Computed values

Within ωB97X-D3(BJ), the reactant complex of the gas-phase oxidative addition Ir(EtCp) + Cl2 → Ir(EtCp)Cl2 (triplet) is found to have a Cl···Cl separation for the bond broken by the reaction of 1.99 Å, a Mayer bond index of the scissile Cl–Cl bond of 1.07, an iridium–chlorine distance of the shorter bond formed during the reaction of 4.96 Å, a Mayer bond order of the shorter Ir-Cl bond formed in the reaction of 0.00, an Ir–Cl distance for the longer bond formed in the reaction of 6.88 Å and a Mayer bond order of the longer Ir-Cl bond formed in the reaction of 0.00.